Computed values

[PBEsol ΔSCF on r²SCAN+rVV10 geometries] uncovered (111) face of aluminum, Ga atom (in C4H10Ga; bonded to 2 C, and to 3 Al of the surface) of reacted GaEt3 (split into C4H10Ga (on Al) and C2H5 (on Al)), coverage 0.91 × 10¹⁴ cm⁻² (remark: its lab check passed, but had no case like this; its calibration, in a metal, may not carry over; other products may be lower): Ga 2p3/2 core-level binding energy relative to E_F (calibrated against one experimental peak) = 1116.10 eV
[DFT (r2SCAN)] Ti5Si3 (space group P63/mcm), H migration by the interstitial mechanism, at the highest saddle for diffusion along [001], H next to 3 Ti (remark: rough, from a coarse k-mesh): relaxation volume ΔV_rel = 2.1 Å3
[DFT-PBEsol] OH-terminated α-cristobalite SiO₂(101) with 4.9 single Si-OH groups per nm², band of the Si-O stretch of OH bonded to Si (mixed with the motion of the slab's own bonds; 2 modes per cell) at the reacting site after the step O-HfCl3* + tBuOH → O-HfCl2(OtBu)* + HCl (earlier: HfCl4 binds at O-H and loses Cl as HCl), cell covering 1.6 square nanometres (remark: not checked against measurements; the product may have lower forms; rough, from few k-points): IR intensity per cell summed over both in-plane directions = 260 km/mol
[PBEsol on HSE06 geometries] 3C-silicon carbide (space group F4̄3m, no. 216), substitutional Cu on the Si site (CuSi), 3C polytype, charge +1, spin 1, about C3v symmetry, nucleus: Si with 4 C at 1.87 to 1.89 Å, 3.11 Å from the atom with the most spin, mean of 6 alike: net unpaired spin inside the atomic Voronoi polyhedron = 0.015 electrons
[HISS] silicon vacancy near the interface of SiO₂ with the (001) surface of relaxed Si₀.₂₅Ge₀.₇₅, 1.0 Å into the Si0.25Ge0.75 from interface 1, at a site bonded to 1 Ge + 1 O + 2 Si, Fermi level at the VBM of Si0.25Ge0.75, against Si (remark: one site in one model; the defect moves or rebonds away from this site; its rebonding leaves an atom further out short of a bond; not converged with the cell's size; not checked against measurements): formation energy of the -3 charge state = 6.56 eV
[r²SCAN+rVV10] Ge(100)-(2×1), with one H on each dimer atom, etch step (*Ge)2Ge(OH)2 + H2O(g) + NH3(g) → (*Ge)Ge(OH)3 + *GeH + NH3(g) (H2O breaking the Ge-Ge back bond, with NH3 as the proton's relay; once the site has reacted with 1 H2O), 1.28 nm² cell (remark: its k-points omit Γ, so the gap may be too wide): E_HOMO − E_vac of the slab before reaction = -4.95 eV, pre-reaction lowest unoccupied energy level of the slab with respect to vacuum = -3.51 eV, highest occupied energy level of the slab relative to vacuum after the reaction step and removal of any gaseous product = -5.03 eV, lowest unoccupied energy level of the slab relative to vacuum after the reaction step and removal of any gaseous product = -3.56 eV
[r²SCAN+rVV10] Si(110) surface with all other sites capped by H, band of the Si-H stretch of SiH bonded to Ge and two Si (one mode per cell) at the reacting site after the step SiHCl3(g) → SiHCl2* + Cl* (at two bonded surface atoms (bare Ge and bare Ge)), cell covering 1.3 square nanometres (remark: the product may have lower forms): mean length of the bonds involved in the stretch = 1.489 Å, Cartesian interatomic force constant along the bond = 16.4 eV/Å²
[DFT (r2SCAN)] Ir in the Mo Σ17 (530)[001] symmetric tilt GB (bcc), solute on the Mo site 0.5 Å away from the interface plane, boundary area of 0.87 nm² per solute atom (remark: this method missed its lab check): solute binding energy relative to a substitutional site in bulk Mo, negative if bound = -1.35 eV
[r²SCAN on r²SCAN+rVV10 geometries] La₂O₃(0001) (hexagonal, hydroxylated, 10.0 OH/nm²), surface O atom (bonded to H and 2 La; 0.2 Å above the adsorbate-free surface's top heavy atom) beside reacted F2 (split into 2 × F (on La)), coverage 0.83 × 10¹⁴ cm⁻² (remark: one of several forms of this termination; the surface is metastable, as it has a lower form; other products may be lower; a little less sure, as it converged slowly): final-state Bader charge of O, including the core-hole charge = -0.80 e
[rev-vdW-DF2] reaction Me-amd* → CH3CNCH3* + CH3N* on Al/Cu-terminated θ-CuAl2(101), Me-amd: N,N'-dimethylacetamidinate (remark: this method missed its lab check): activation energy (E_a) relative to the adsorbed reactant state = 1.09 eV
[r²SCAN on HSE06 geometries] baddeleyite (zirconium oxide), complex of substitutional Ga on the Zr site and the O vacancy (GaZr–VO), charge 0, spin 1/2, on the O site with 3 Zr at a mean 2.09 Å, about C1 symmetry, nucleus: Zr with 7 O at 2.06 to 2.29 Å, 3.4 Å from the atom with the most spin (remark: not checked against measurements; this charge is never the stable one): ⁹¹Zr nuclear quadrupole coupling constant (NQCC) = -27.6 MHz
[r²SCAN+rVV10//rev-vdW-DF2] Si₂Cl₆ on Si-terminated Mo₃Si(110) with 3.0 preadsorbed N(CH₃)₂ per nm², 1.35 nm² of surface per periodic cell (remark: the same calculation in rev-vdW-DF2 missed its lab check on clean surfaces; it binds differently on the clean surface): adsorption energy penalty vs. the clean surface (positive = weaker binding) = 0.21 eV
[r²SCAN with semicore states] amorphous indium-gallium oxide (1:1 In:Ga), Ga atom (bonded to 5 O at 1.86 to 2.08 Å) (the higher in coupling of 2 such), pristine, quenched model 6 (remark: such values missed their lab check; a learned potential made the glass): ⁷¹Ga NMR quadrupolar coupling parameter C_Q = 26.8 MHz
[DFT (r2SCAN)] H_i near the SiO₂/Si(001) interface, biaxially compressed by 1.5%, 1.4 Å into the amorphous SiO2 from interface 1, bonded to 1 Si at charge +1, bonded to 1 O at charge -1, Fermi level at the VBM of Si, against H2 molecules (remark: one site in one model; not checked against measurements): formation energy of the +1 charge state = -0.42 eV
[DFT (r2SCAN)] a-In–Ga–Zn–O with cation ratio In:Ga:Zn = 2:3:1, 17 non-hydroxyl O atoms (those within 4 Å of the defect) at an O vacancy holding two H (charge +2; as one H on metal and a hydroxyl; the missing O was bonded to 2 In and 1 Ga; nearest metals Ga at 1.8 Å, In at 2.1 Å, In at 2.5 Å, Ga at 2.9 Å and Zn at 3.1 Å) (remark: not checked against measurements; a learned potential made the glass; without the cell's charged background, about 0.2 eV higher per unit of positive charge): mean initial-state O 1s core-level shift (CLS) in binding energy vs. the same atoms without the defect = 0.24 eV
[rev-vdW-DF2] uncovered (0001) face of ruthenium, band of the symmetric N-C stretch of CH3 bonded to N (5 modes per cell) at the reacting site after the step Ta(NMe2)5 → Ta(NMe2)4* + NMe2*, cell covering 1.0 square nanometres (remark: the product may have lower forms): mean length of the bonds involved in the stretch = 1.464 Å